DFT results

| formula | symmetry | system | theory | result |
|---|---|---|---|---|
| Hf3Ge3N8 | R-3m | - | PBEsol | lattice constant a 6.147 Å; lattice constant c 14.89 Å; density 8.846 g/cm³; mean distance to the nearest neighbour 1.971 Å |
| SnPdAg2 | Pm | - | PBE | lattice constant a 5.234 Å; lattice constant b 4.762 Å; lattice constant c 5.872 Å; density 10.01 g/cm³; mean distance to the nearest neighbour 2.853 Å; β of the conventional cell 90.84 ° |
| CoFe5Se6 | P-3m1 | [11-20] axis strained uniaxially by +0.75% | PBE | lattice constant a 3.802 Å; lattice constant c 15.13 Å; density 7.084 g/cm³; mean distance to the nearest neighbour 2.484 Å; shortest distance from Se to its first shell of neighbours 2.498 Å; longest distance from Se to its first shell of neighbours 2.595 Å |
| WTiGe | P-62m | biaxial ε∥ = -1%, (11-20) plane | r2SCAN | lattice constant a 6.994 Å; lattice constant c 3.273 Å; density 10.82 g/cm³; mean distance to the nearest neighbour 2.586 Å; shortest distance from W to its first shell of neighbours 2.487 Å; longest distance from W to its first shell of neighbours 2.615 Å |
| In4TeSeS2 | Pm | - | PBEsol | lattice constant a 4.601 Å; lattice constant b 4.111 Å; lattice constant c 10.98 Å; density 5.835 g/cm³; mean distance to the nearest neighbour 2.600 Å; β of the conventional cell 90.53 ° |
| IrRuGeSi | P4mm | biaxial ε∥ = +0.5%, (001) plane | PBEsol | lattice constant a 2.914 Å; lattice constant c 6.333 Å; density 12.17 g/cm³; mean distance to the nearest neighbour 2.541 Å; shortest distance from Ru to its first shell of neighbours 2.491 Å; longest distance from Ru to its first shell of neighbours 2.914 Å |
| CdSnO2 | P4mm | - | PBE+D3(BJ) | lattice constant a 3.935 Å; lattice constant c 4.349 Å; density 6.487 g/cm³; mean distance to the nearest neighbour 2.207 Å; shortest distance from O to its first shell of neighbours 2.199 Å; longest distance from O to its first shell of neighbours 2.231 Å |
| Co2Ni2GeSi3 | Pm | -1.5% biaxial strain in the (001) plane | PBE | lattice constant a 5.177 Å; lattice constant b 3.165 Å; lattice constant c 5.931 Å; density 6.702 g/cm³; mean distance to the nearest neighbour 2.278 Å; shortest distance from Ni to its first shell of neighbours 2.250 Å |